Computed values

## CrB-type VB [Cmcm], dilute Al solute
r²SCAN results
heat of solution of aluminum on the vanadium sublattice: 0.83 eV
enthalpy of solution of Al substituting for V at the solubility limit: 0.88 eV
misfit volume of substitutional aluminum on the vanadium sublattice: 0.9 Å3
Al–vacancy binding energy for Al on the V site: 0.48 eV